Simulation summary

GaAsO4 [Cmmm] by r2SCAN meta-GGA (remark: doubtful: two programs disagree under PBEsol) -> calculated energy band gap 1.6 eV